Simulation summary

a-SiO$_{2}$ (4.1 OH/nm²), reaction O-H* + MoO2Cl2 → O-MoO2Cl* + HCl at a full inhibitor layer of (dimethylamino)dimethyl(octyl)silane (bound by SiMe2(nOct)(NMe2) + H* → SiC10H23* + C2H7N; 2.8 per nm²), slab cell with a surface area of 1.45 nm² | r²SCAN+rVV10 (remark: not checked against measurements; one patch of a glass that a learned potential made; the slab has a lower form) | ΔE$_{r}$ for forming the adsorbed products from the non-interacting reactants: 0.89 eV